We ran GAM on monoclinic zinc tungsten oxide ((010)-plane biaxial strain: +2%, cell clamped out of plane) (remark: doubtful) and found that its orientationally averaged effective hole mass (harmonic average) is 2.271 m₀.

We ran rev-vdW-DF2 on SbB3N4 in Cm (using the AlB3N4 cell parameters) and found that its orientationally averaged effective hole mass (harmonic average) is 0.994 m₀.